First-principles data

DFT-HSE06 run on beta-Ga2O3, (Fe_Ga + Si_Ga) complex, charge +1, spin 5/2, on the Ga site with 4 O at a mean 1.84 Å and the Ga site with 6 O at a mean 2.00 Å, about Cs symmetry, nucleus: Ga with 4 O at 1.83 to 1.86 Å, 3.28 Å from the atom with the most spin, mean of 2 alike finished: C_Q(⁶⁹Ga) = 13.4 MHz, electric field gradient asymmetry parameter = 0.42, Voronoi atomic spin population ρ = 0.005 electrons, s-orbital spin population in the atom's PAW sphere = 0.001 electrons, p-projected spin magnetization within the atom's PAW sphere = 0.003 electrons, atomic d spin population ρ_d (PAW sphere) = 0.002 electrons
DFT-HSE06 run on wurtzite GaN (P63mc, #186), point defect W_i, charge +2, spin 1, about Cs symmetry, nucleus: Ga with 4 N at 1.90 to 2.00 Å, 2.84 Å from the atom with the most spin, mean of 2 alike finished: C_Q(⁶⁹Ga) = -23.6 MHz, electric field gradient asymmetry parameter = 0.50, Voronoi atomic spin population ρ = 0.015 electrons, s-orbital spin population in the atom's PAW sphere = 0.003 electrons, p-projected spin magnetization within the atom's PAW sphere = -0.002 electrons, atomic d spin population ρ_d (PAW sphere) = 0.008 electrons